Computed values

We ran DFT-r2SCAN on the (110) half-Heusler ZrPdGe surface (8.6 Å thin film) (remark: doubtful) and found that its E_surf is 2.00 J m-2.